r2SCAN molecular dynamics predicts that one impact of a neutral 50 eV Ar atom on F/Si(100)-(2×1) (two F per dimer, one on each atom) (incident at 75° from the normal, on a line that passes 1.24 Å from F 1.5 Å above the top and 0.74 Å from F 1.5 Å above the top, slab at 0 K, at the moment of the greatest force on the projectile) (remark: one trajectory, not a mean) has a force acting on the projectile of 20.1 eV/Å, an instantaneous distance of the projectile from the nearest fluorine atom of 1.67 Å, a projectile depth coordinate measured from the host's highest atom (positive into the solid) of -3.04 Å and a projectile kinetic energy Ek of 42.40 eV.